1. orthorhombic ordered YIn0.5Al0.5 (Amm2, No. 38): PBEsol longitudinal speed of sound in a polycrystal 4.485 km/s, transverse speed of sound in a polycrystal 2.385 km/s, elastic Debye temperature 267.8 K
2. monoclinic Ag3CuRb2Fr2Te4 (Cm, No. 8): PBEsol longitudinal speed of sound in a polycrystal 2.839 km/s, transverse speed of sound in a polycrystal 1.606 km/s, elastic Debye temperature 163.5 K
3. orthorhombic ordered Ba0.5Sr0.5Al2S2Se2 (C222, No. 21): PBEsol longitudinal speed of sound in a polycrystal 4.172 km/s, transverse speed of sound in a polycrystal 2.389 km/s, elastic Debye temperature 268.4 K
4. monoclinic GaFe2C (C2/m, No. 12): PBEsol (remark: not the ground state; doubtful: it relaxed to a cell whose proportions differ from the given one's by over 8%) longitudinal speed of sound in a polycrystal 5.967 km/s, transverse speed of sound in a polycrystal 2.734 km/s, elastic Debye temperature 421.7 K
5. orthorhombic ZnV5 (Cmmm, No. 65): PBEsol longitudinal speed of sound in a polycrystal 6.080 km/s, transverse speed of sound in a polycrystal 2.824 km/s, elastic Debye temperature 402.7 K
6. Hf3ZrC (Pm-3m): MACE-MPA-0 (machine-learned potential) longitudinal speed of sound in a polycrystal 4.176 km/s, transverse speed of sound in a polycrystal 2.223 km/s, elastic Debye temperature 277.2 K
7. Sr4H3F5 (P-43m): PBEsol longitudinal speed of sound in a polycrystal 5.122 km/s, transverse speed of sound in a polycrystal 2.874 km/s, elastic Debye temperature 377.8 K
8. ZrWGe2Si2 (C2/m): PBEsol longitudinal speed of sound in a polycrystal 6.073 km/s, transverse speed of sound in a polycrystal 3.744 km/s, elastic Debye temperature 492.2 K
9. cubic ScGd3S (Pm-3m, No. 221): MACE-MPA-0 (machine-learned potential) longitudinal speed of sound in a polycrystal 3.574 km/s, transverse speed of sound in a polycrystal 2.016 km/s, elastic Debye temperature 214.4 K
10. ZrTiTa10 (C2/m): PBEsol longitudinal speed of sound in a polycrystal 4.138 km/s, transverse speed of sound in a polycrystal 1.930 km/s, elastic Debye temperature 247.5 K
11. cubic AlMgAu6 (Fm-3m, No. 225): EAM (force field) longitudinal speed of sound in a polycrystal 3.417 km/s, transverse speed of sound in a polycrystal 1.337 km/s, elastic Debye temperature 174.6 K
12. triclinic Al4ScSb2P3 (P1, No. 1): PBEsol longitudinal speed of sound in a polycrystal 5.299 km/s, transverse speed of sound in a polycrystal 2.566 km/s, elastic Debye temperature 296.2 K
13. orthorhombic Al3NP2 (Imm2, No. 44): vdW-DF2 longitudinal speed of sound in a polycrystal 8.491 km/s, transverse speed of sound in a polycrystal 5.070 km/s, elastic Debye temperature 644.5 K
14. monoclinic ordered In0.6Ga0.4P0.8Sb0.2 (Cm, No. 8): PET-OMAD-S (machine-learned potential) longitudinal speed of sound in a polycrystal 4.650 km/s, transverse speed of sound in a polycrystal 2.549 km/s, elastic Debye temperature 290.2 K
15. Na3La2AcTe6 (C2/m): PBEsol longitudinal speed of sound in a polycrystal 3.005 km/s, transverse speed of sound in a polycrystal 1.700 km/s, elastic Debye temperature 173.4 K
16. tetragonal ordered SrMo2Si1.5Ge0.5C (I4mm, No. 107): PBEsol longitudinal speed of sound in a polycrystal 6.730 km/s, transverse speed of sound in a polycrystal 3.976 km/s, elastic Debye temperature 516.8 K